Formula & Case & Method & Remark & Result \\
\hline
clean Si(111)-2×2 adatom model & reaction SnCl4(g) → SnCl3* + Cl* (dissociative adsorption; SnCl3 goes to the Si rest atom and Cl to the Si adatom) at an adatom and the nearest rest atom (bare Si and bare Si), 1.54 nm² cell & HSE06-D3(BJ)//r²SCAN+rVV10 & its k-points omit Γ, so the gap may be too wide & theoretical thin-slab band gap with surface states for the starting surface 1.11 eV; highest occupied level of the slab relative to the vacuum level before the reaction -5.26 eV; vacuum-referenced LUMO level of the slab prior to the reaction -4.15 eV; theoretical thin-slab band gap including surface states with the products adsorbed 1.01 eV \\
(101) face of α-cristobalite (SiO$_2$) bearing 4.9 single silanols (≡Si–OH) per square nanometre & reaction O-H* + GeF4 → O-GeF3* + HF (first ligand exchange), 1.63 nm² cell & HSE06-D3(BJ)//r²SCAN+rVV10 & - & theoretical thin-slab band gap with surface states for the starting surface 7.75 eV; highest occupied level of the slab relative to the vacuum level before the reaction -9.19 eV; vacuum-referenced LUMO level of the slab prior to the reaction -1.44 eV; theoretical electronic gap of the thin slab model with its surface states following the reaction and release of any volatile product 6.89 eV; vacuum-aligned highest occupied eigenvalue of the slab in the final state without any gas-phase product -9.25 eV; slab LUMO energy relative to vacuum after the reaction step (any gaseous product removed) -2.35 eV \\